Calculated properties

tetragonal SrTiO3 [I4/mcm], Mg on Ti's site, charge -1, spin 1/2, about C1 symmetry, nucleus: Sr with 12 O at 2.61 to 2.92 Å, 2.61 Å from the atom with the most spin by DD-PBE0 on HSE06 geometries (remark: this charge is never the stable one; some of the distortion may be the host's own) -> quadrupole coupling eQVzz/h of ⁸⁷Sr 13.3 MHz, net spin on the atom (in its Voronoi cell) -0.004 electrons